DFT results

Q: What does r²SCAN give for Hf1 Ir1 Zr1 (space group No. 62)?
A: The E_form is -0.8 eV/atom.

Task: estimate the r²SCAN+rVV10 result for Ag4 K1 O4 V1 (space group No. 216).
Answer: ρ 5.90 g cm⁻³, energy above the convex hull of competing phases 132 meV per atom and cohesive energy 4.20 eV/atom

Task: estimate the GGA-PBE result for Tm2Ni9Be8 (space group R-3m).
Answer: G 72 GPa and Young's modulus 184 GPa

Q: What does r²SCAN+rVV10 give for B3 K1 O14 Pb3 S2 (space group No. 143)?
A: The net spin moment is 0.0 μB per atom.

Task: estimate the r²SCAN+rVV10 result for Cr2 O6 U1 (space group No. 162).
Answer: E_form -2.9 eV/atom

Task: estimate the r²SCAN result for H6 Hf1 Mg1 (space group No. 146).
Answer: E_form -0.2 eV/atom

Q: What does HSE06 give for I2 Ra2 S1 (space group No. 164)?
A: The calculated smallest direct gap is 4.11 eV.

Q: What does HSEsol give for Ac1 Cs1 Po2 (space group No. 160)?
A: The net spin moment is 0.0 μB per atom.

Task: estimate the r²SCAN result for Mn3 Zn2 (space group No. 63).
Answer: net spin moment 0.0 μB per atom

Q: What does DD-RSH-CAM with spin-orbit coupling give for Ca1 I3 Tl1 (space group No. 221)?
A: The calculated band gap is 3.9 eV.

Q: What does r²SCAN+D3 give for Se (space group P-3m1)?
A: The E_form is 0.2 eV/atom.
In experiments on Se (amorphous), the formation enthalpy is 5 kJ/mol, or 0.052 eV/atom (relative to trigonal Se).

Q: What does r²SCAN+U give for Rb3NiO2(O2)2 (space group P-1)?
A: The ρ is 3.41 g cm⁻³ and the energy above the convex hull of competing phases is 31 meV per atom.

Task: estimate the r²SCAN result for the (010) surface of W2TcIr (space group Pmm2).
Answer: surface energy 2.6 J m⁻²

Task: estimate the r²SCAN+U result for ZnFeO3 (space group P-1).
Answer: mean atomic volume 10 Å^3/atom

Q: What does r²SCAN give for CuF3 (space group Im-3)?
A: The net spin moment is 0.0 μB per atom.

Task: estimate the r²SCAN result for F4 Na2 Pd1 (space group No. 14).
Answer: calculated band gap 1.7 eV